- cubic Mn3Pb [Fm-3m]: r2SCAN+rVV10 (remark: not the ground state) volume 17.5 Å3/atom
- Ba2HfO4 [Pbam]: DFT (PBEsol) volume 16.4 Å3/atom
- CoSi [C2/m]: vdW-DF3-opt2 volume 12.1 Å3/atom
- tetragonal MgAs2 [I4_122]: DFT (PBEsol) volume 23.7 Å3/atom